First-principles data

Formula; Case; Theory; Remark; O 1s binding energy shift in the initial-state approximation, relative to the O mean in the pristine film [eV]; O 1s binding energy shift without final-state effects, relative to the same atom in the absence of the defect [eV]
amorphous In-Ga-Zn oxide (In:Ga:Zn = 1:4:1); "O atom (bonded to 2 Ga and 1 Zn; 3.10 Å from the defect) at an O vacancy (charge 0; the missing O was bonded to 2 Ga and 1 Zn; nearest metals Ga at 1.6 Å, Zn at 1.7 Å, Ga at 2.2 Å, Ga at 2.6 Å and In at 3.3 Å)"; r²SCAN; "not checked against measurements; a learned potential made the glass; with the core hole its sign may differ"; -0.16; -0.09
amorphous indium gallium zinc oxide with an atomic ratio of In:Ga:Zn = 3:2:1; "O atom (bonded to 2 In and 1 Ga; 2.63 Å from the defect) at an O vacancy with one H 6.8 Å away (charge +1; as H on metal; the missing O was bonded to 2 In, 1 Ga and 1 Zn; the metals nearest to the vacant site are Zn at 1.9 Å, In at 1.9 Å, Ga at 2.3 Å, In at 2.5 Å and In at 3.4 Å)"; r²SCAN; "not checked against measurements; a learned potential made the glass; includes a lasting rearrangement of the glass; without the cell's charged background, about 0.2 eV higher per unit of positive charge; with the core hole its sign may differ"; -0.05; 0.15